Calculated properties

Task: estimate the r2SCANh result for ordered CaGe$_{0.9375}$Si$_{0.0625}$O$_3$ (space group P-1).
Answer: formation energy per atom -2.52 eV/atom

Task: estimate the r2SCAN+rVV10 result for YZr$_2$Sn (space group Cmcm).
Answer: formation energy per atom -0.56 eV/atom